crystal; case; functional; remark; RMS deviation of per-atom initial-state Zr 3d shifts from their mean [eV]
TiN(001)/amorphous ZrO2/TiN(001) with an excess of 5.2 O atoms nm⁻²; mean line of the regular Zr atoms 3 to 5.5 Å from the metal in the amorphous ZrO2 in a stack; PBEsol on r²SCAN geometries; one small model of the interface; 0.27